Computed values

* CaCuAs (space group P31m): DFT (LDA) calculated HOMO-LUMO energy gap ΔE_HL 0.000 eV
* wurtzstannite copper zinc silicon selenide, point defect Cr_Si, substituted fraction x = 1/4: DD-PBE0 calculated HOMO-LUMO energy gap ΔE_HL 0.625 eV, net spin magnetisation per cell 2 μ_B, max. atomic spin moment m_s 2.609 μ_B
* Ga7BAs4Sb4 (space group P1), Si substituting for As (site 1 of 4), 1 in 8: N12 calculated HOMO-LUMO energy gap ΔE_HL 0.000 eV
* Y2GeO5 (yttrium oxyorthogermanate) (space group C2/c), point defect Co_Ge, substituted fraction x = 1/4: DFT-HSE06 calculated HOMO-LUMO energy gap ΔE_HL 3.061 eV, net spin magnetisation per cell 5 μ_B, max. atomic spin moment m_s 3.203 μ_B
* Cd3HgS3Te (space group Pmm2), point defect P_S (site 2 of 3), substituted fraction x = 1/12: DFT-PBEsol calculated HOMO-LUMO energy gap ΔE_HL 0.000 eV
* Y2VO5 (space group C2/c), point defect In_V, substituted fraction x = 1/4: DFT-PBEsol calculated HOMO-LUMO energy gap ΔE_HL 0.000 eV
* YPd3Se4 (space group Pm-3n): HISS calculated HOMO-LUMO energy gap ΔE_HL 0.000 eV
* AgInTe2 (silver indium ditelluride) (space group I-42d), point defect P_Ag, P doping level: 12.5%: DD-r2SCANH calculated HOMO-LUMO energy gap ΔE_HL 0.540 eV